Calculated properties

When an isolated Rh⁰–Ag⁰ atom pair (state: lowest found, energy reference: free atoms) is calculated with scalar-relativistic MP2 (remark: not checked against measurements), the interatomic potential at 1.6 Å is 13.60 eV, the interatomic potential at 1.8 Å is 4.919 eV, the interatomic potential at 2 Å is 0.637 eV, the interatomic potential at 2.2 Å is -1.148 eV and the interatomic potential at 2.4 Å is -1.704 eV. We ran scalar-relativistic LDA on an isolated Kr⁰–Pd⁰ atom pair (state: lowest found, energy reference: free atoms) (remark: not checked against measurements) and found that its interatomic potential at 1.3 Å is 45.43 eV, its interatomic potential at 1.4 Å is 28.63 eV, its interatomic potential at 1.5 Å is 17.78 eV, its interatomic potential at 1.6 Å is 10.74 eV, its interatomic potential at 1.8 Å is 3.299 eV and its interatomic potential at 2 Å is 0.421 eV. We ran scalar-relativistic LDA on an isolated pair of neutral H and Mo atoms (lowest electronic state found, relative to the separate atoms) (remark: not checked against measurements) and found that its interatomic potential at 0.25 Å is 556.6 eV, its interatomic potential at 0.3 Å is 385.6 eV, its interatomic potential at 0.35 Å is 277.2 eV, its interatomic potential at 0.4 Å is 202.7 eV, its interatomic potential at 0.45 Å is 149.6 eV and its interatomic potential at 0.5 Å is 111.2 eV. When an isolated Co⁰–W⁰ atom pair (state: lowest found, energy reference: free atoms) is calculated with scalar-relativistic ωB97M-V (remark: not checked against measurements; lacks spin-orbit coupling, which matters here), the interatomic potential at 1.6 Å is 3.618 eV, the interatomic potential at 1.8 Å is 0.649 eV and the interatomic potential at 2 Å is -0.485 eV. We ran scalar-relativistic MP2 on an isolated Fe⁰–Sn⁰ atom pair (state: lowest found, energy reference: free atoms) (remark: not checked against measurements; far from CCSD(T), as second order isn't enough) and found that its interatomic potential at 1.4 Å is 24.63 eV. When an isolated pair of neutral Si and Ba atoms (lowest electronic state found, relative to the separate atoms) is calculated with scalar-relativistic Hartree-Fock (remark: not checked against measurements), the interatomic potential at 0.6 Å is 850.1 eV, the interatomic potential at 0.7 Å is 517.4 eV, the interatomic potential at 0.8 Å is 328.8 eV, the interatomic potential at 0.9 Å is 221.2 eV, the interatomic potential at 1 Å is 155.5 eV and the interatomic potential at 1.1 Å is 111.7 eV. We ran scalar-relativistic LDA on an isolated Y⁰–Hf⁰ atom pair (state: lowest found, energy reference: free atoms) (remark: not checked against measurements; lacks spin-orbit coupling, which matters here) and found that its interatomic potential at 1.1 Å is 136.0 eV, its interatomic potential at 1.2 Å is 86.86 eV, its interatomic potential at 1.3 Å is 55.53 eV, its interatomic potential at 1.4 Å is 35.19 eV, its interatomic potential at 1.5 Å is 21.77 eV and its interatomic potential at 1.6 Å is 12.91 eV. When an isolated V⁰–Ir⁰ atom pair (state: lowest found, energy reference: free atoms) is calculated with scalar-relativistic PBE0 (remark: not checked against measurements), the interatomic potential at 0.3 Å is 9848.0 eV, the interatomic potential at 0.35 Å is 6570.4 eV, the interatomic potential at 0.4 Å is 4479.3 eV, the interatomic potential at 0.45 Å is 3134.9 eV, the interatomic potential at 0.5 Å is 2254.8 eV and the interatomic potential at 0.6 Å is 1235.7 eV. When an isolated Li⁰–Y⁰ atom pair (state: lowest found, energy reference: free atoms) is calculated with scalar-relativistic LDA (remark: not checked against measurements), the interatomic potential at 2.4 Å is -0.578 eV. We ran scalar-relativistic r2SCAN on an isolated Cl⁰–Se⁰ atom pair (state: lowest found, energy reference: free atoms) (remark: not checked against measurements) and found that its interatomic potential at 0.2 Å is 10754.4 eV, its interatomic potential at 0.25 Å is 6597.1 eV, its interatomic potential at 0.3 Å is 4274.1 eV, its interatomic potential at 0.35 Å is 2920.3 eV, its interatomic potential at 0.4 Å is 2091.1 eV and its interatomic potential at 0.45 Å is 1544.8 eV. When an isolated He⁰–Au⁰ atom pair (state: lowest found, energy reference: free atoms) is calculated with scalar-relativistic LDA (remark: not checked against measurements), the interatomic potential at 1.4 Å is 2.565 eV, the interatomic potential at 1.5 Å is 1.608 eV, the interatomic potential at 1.6 Å is 1.030 eV, the interatomic potential at 1.8 Å is 0.449 eV, the interatomic potential at 2 Å is 0.200 eV and the interatomic potential at 2.2 Å is 0.079 eV. We ran scalar-relativistic MP2 on an isolated Li⁰–Ti⁰ atom pair (state: lowest found, energy reference: free atoms) (remark: not checked against measurements) and found that its interatomic potential at 0.3 Å is 688.2 eV, its interatomic potential at 0.35 Å is 474.0 eV, its interatomic potential at 0.4 Å is 336.6 eV, its interatomic potential at 0.45 Å is 246.6 eV, its interatomic potential at 0.5 Å is 186.1 eV and its interatomic potential at 0.6 Å is 113.9 eV. We ran scalar-relativistic r2SCAN on an isolated Ti⁰–Pt⁰ atom pair (state: lowest found, energy reference: free atoms) (remark: not checked against measurements; r2SCAN's free Ti atom has a configuration that isn't the lowest in CCSD(T); lacks spin-orbit coupling, which matters here) and found that its interatomic potential at 1.6 Å is 1.989 eV, its interatomic potential at 1.8 Å is -3.111 eV and its interatomic potential at 2 Å is -4.688 eV. We ran scalar-relativistic CCSD(T) on an isolated H⁰–O⁰ atom pair (state: lowest found, energy reference: free atoms) (remark: not checked against measurements) and found that its interatomic potential at 0.25 Å is 147.3 eV, its interatomic potential at 0.3 Å is 96.39 eV, its interatomic potential at 0.35 Å is 63.47 eV, its interatomic potential at 0.4 Å is 41.60 eV, its interatomic potential at 0.45 Å is 26.79 eV and its interatomic potential at 0.5 Å is 16.64 eV. When an isolated Zr⁰–Tl⁰ atom pair (state: lowest found, energy reference: free atoms) is calculated with scalar-relativistic ωB97M-V (remark: not checked against measurements; lacks spin-orbit coupling, which matters here), the interatomic potential at 1.1 Å is 180.9 eV, the interatomic potential at 1.2 Å is 119.7 eV, the interatomic potential at 1.3 Å is 80.63 eV, the interatomic potential at 1.4 Å is 54.94 eV, the interatomic potential at 1.5 Å is 37.69 eV and the interatomic potential at 1.6 Å is 25.83 eV. We ran scalar-relativistic ωB97M-V on an isolated Mn⁰–Cu⁰ atom pair (state: lowest found, energy reference: free atoms) (remark: not checked against measurements) and found that its interatomic potential at 1.2 Å is 31.26 eV, its interatomic potential at 1.3 Å is 20.45 eV, its interatomic potential at 1.4 Å is 12.96 eV, its interatomic potential at 1.5 Å is 8.094 eV, its interatomic potential at 1.6 Å is 4.939 eV and its interatomic potential at 1.8 Å is 1.459 eV. We ran scalar-relativistic Hartree-Fock on an isolated pair of neutral Sc atoms (lowest electronic state found, relative to the separate atoms) (remark: not checked against measurements) and found that its interatomic potential at 1.1 Å is 58.08 eV, its interatomic potential at 1.2 Å is 40.40 eV, its interatomic potential at 1.3 Å is 28.04 eV, its interatomic potential at 1.4 Å is 19.60 eV, its interatomic potential at 1.5 Å is 13.87 eV and its interatomic potential at 1.6 Å is 10.07 eV. We ran scalar-relativistic LDA on an isolated Ar⁰–Ga⁰ atom pair (state: lowest found, energy reference: free atoms) (remark: not checked against measurements) and found that its interatomic potential at 0.5 Å is 1077.7 eV, its interatomic potential at 0.6 Å is 581.1 eV, its interatomic potential at 0.7 Å is 332.3 eV, its interatomic potential at 0.8 Å is 204.6 eV, its interatomic potential at 0.9 Å is 133.0 eV and its interatomic potential at 1 Å is 88.75 eV. We ran scalar-relativistic MP2 on an isolated pair of neutral Si and Hf atoms (lowest electronic state found, relative to the separate atoms) (remark: not checked against measurements) and found that its interatomic potential at 0.25 Å is 9487.3 eV, its interatomic potential at 0.3 Å is 6011.9 eV, its interatomic potential at 0.5 Å is 1439.1 eV, its interatomic potential at 0.6 Å is 782.7 eV, its interatomic potential at 0.7 Å is 458.5 eV and its interatomic potential at 0.8 Å is 287.0 eV. When an isolated pair of neutral Rb and Pt atoms (lowest electronic state found, relative to the separate atoms) is calculated with scalar-relativistic r2SCAN (remark: not checked against measurements), the interatomic potential at 0.8 Å is 625.3 eV, the interatomic potential at 0.9 Å is 381.7 eV and the interatomic potential at 1 Å is 234.9 eV. When an isolated Na⁰–Ca⁰ atom pair (state: lowest found, energy reference: free atoms) is calculated with scalar-relativistic PBE0 (remark: not checked against measurements), the interatomic potential at 2.6 Å is 0.659 eV, the interatomic potential at 2.8 Å is 0.240 eV, the interatomic potential at 3 Å is -0.029 eV and the interatomic potential at 3.25 Å is -0.213 eV. We ran scalar-relativistic PBE0 on an isolated Ga⁰–Mo⁰ atom pair (state: lowest found, energy reference: free atoms) (remark: not checked against measurements) and found that its interatomic potential at 1.3 Å is 39.31 eV, its interatomic potential at 1.4 Å is 25.38 eV, its interatomic potential at 1.5 Å is 16.24 eV, its interatomic potential at 1.6 Å is 10.26 eV, its interatomic potential at 1.8 Å is 3.818 eV and its interatomic potential at 2 Å is 0.926 eV. We ran scalar-relativistic Hartree-Fock on an isolated pair of neutral Cl and Ba atoms (lowest electronic state found, relative to the separate atoms) (remark: not checked against measurements) and found that its interatomic potential at 0.25 Å is 9766.2 eV, its interatomic potential at 0.3 Å is 6426.6 eV, its interatomic potential at 0.35 Å is 4330.8 eV, its interatomic potential at 0.4 Å is 3043.8 eV, its interatomic potential at 0.45 Å is 2220.4 eV and its interatomic potential at 0.5 Å is 1667.9 eV. When an isolated Rb⁰–Os⁰ atom pair (state: lowest found, energy reference: free atoms) is calculated with scalar-relativistic ωB97M-V (remark: not checked against measurements; lacks spin-orbit coupling, which matters here), the interatomic potential at 1.8 Å is 6.021 eV, the interatomic potential at 2 Å is 2.448 eV, the interatomic potential at 2.2 Å is 0.608 eV, the interatomic potential at 2.4 Å is -0.331 eV and the interatomic potential at 2.6 Å is -0.856 eV. We ran scalar-relativistic PBE0 on an isolated Cu⁰–Bi⁰ atom pair (state: lowest found, energy reference: free atoms) (remark: not checked against measurements; lacks spin-orbit coupling, which matters here) and found that its interatomic potential at 1.1 Å is 126.2 eV, its interatomic potential at 1.2 Å is 79.31 eV, its interatomic potential at 1.3 Å is 50.29 eV, its interatomic potential at 1.4 Å is 31.67 eV, its interatomic potential at 1.5 Å is 19.66 eV and its interatomic potential at 1.6 Å is 11.88 eV. We ran scalar-relativistic MP2 on an isolated Ar⁰–Sn⁰ atom pair (state: lowest found, energy reference: free atoms) (remark: not checked against measurements) and found that its interatomic potential at 2 Å is 3.636 eV, its interatomic potential at 2.2 Å is 1.706 eV, its interatomic potential at 2.4 Å is 0.764 eV, its interatomic potential at 2.6 Å is 0.305 eV, its interatomic potential at 2.8 Å is 0.087 eV and its interatomic potential at 3 Å is -0.010 eV. We ran scalar-relativistic MP2 on an isolated V⁰–Re⁰ atom pair (state: lowest found, energy reference: free atoms) (remark: not checked against measurements) and found that its interatomic potential at 0.35 Å is 6404.2 eV, its interatomic potential at 0.4 Å is 4358.6 eV, its interatomic potential at 0.45 Å is 3037.7 eV, its interatomic potential at 0.5 Å is 2174.5 eV, its interatomic potential at 0.6 Å is 1181.2 eV and its interatomic potential at 0.7 Å is 657.1 eV. When an isolated pair of neutral Sn and Tl atoms (lowest electronic state found, relative to the separate atoms) is calculated with scalar-relativistic LDA (remark: not checked against measurements; lacks spin-orbit coupling, which matters here), the interatomic potential at 2 Å is 2.423 eV, the interatomic potential at 2.2 Å is -0.325 eV, the interatomic potential at 2.4 Å is -1.742 eV and the interatomic potential at 2.6 Å is -2.343 eV. When an isolated Ne⁰–Cu⁰ atom pair (state: lowest found, energy reference: free atoms) is calculated with scalar-relativistic CCSD(T) (remark: not checked against measurements), the interatomic potential at 0.45 Å is 772.6 eV, the interatomic potential at 0.5 Å is 560.6 eV, the interatomic potential at 0.6 Å is 315.6 eV, the interatomic potential at 0.7 Å is 190.0 eV, the interatomic potential at 0.8 Å is 118.2 eV and the interatomic potential at 0.9 Å is 72.76 eV. We ran scalar-relativistic r2SCAN on an isolated Be⁰–Ni⁰ atom pair (state: lowest found, energy reference: free atoms) (remark: not checked against measurements) and found that its interatomic potential at 0.1 Å is 8025.4 eV, its interatomic potential at 0.125 Å is 5603.4 eV, its interatomic potential at 0.15 Å is 4091.8 eV, its interatomic potential at 0.2 Å is 2349.6 eV, its interatomic potential at 0.25 Å is 1440.6 eV and its interatomic potential at 0.3 Å is 933.2 eV. We ran scalar-relativistic CCSD(T) on an isolated Ne⁰–Sn⁰ atom pair (state: lowest found, energy reference: free atoms) (remark: not checked against measurements) and found that its interatomic potential at 1.1 Å is 55.75 eV, its interatomic potential at 1.2 Å is 34.91 eV, its interatomic potential at 1.3 Å is 22.06 eV, its interatomic potential at 1.4 Å is 14.11 eV, its interatomic potential at 1.5 Å is 9.155 eV and its interatomic potential at 1.6 Å is 6.028 eV. When an isolated Sb⁰–Bi⁰ atom pair (state: lowest found, energy reference: free atoms) is calculated with scalar-relativistic LDA (remark: not checked against measurements; lacks spin-orbit coupling, which matters here), the interatomic potential at 2 Å is 1.113 eV, the interatomic potential at 2.2 Å is -2.510 eV and the interatomic potential at 2.4 Å is -3.835 eV.